{"formula": "SiHCl₃ on bare low-quartz SiO₂(0001) with siloxane bridges", "case": "coverage 0.70 per nm², intact", "xc": "ωB97M-V//r2SCAN+rVV10", "remark": "not checked against measurements", "adsorption energy, negative when adsorption is favourable [eV]": -0.37}